Formula; System; Theory; Remark; ε(+2/0) − E_VBM, In0.5Ga0.5As [eV]
an As vacancy with added H near the interface of Al2O3 on cation-terminated In0.5Ga0.5As(001); 4.9 Å into the In0.5Ga0.5As from interface 1, the upper cation-terminated (001) face of In0.5Ga0.5As against Al2O3; HSE06; "one site in one model; this method missed its lab check"; 0.30